{"formula": "Ca2LaLuCu2Se6", "sg": "Pm, #6", "xc": "r2SCAN", "atomic volume [Å³ per atom]": 25}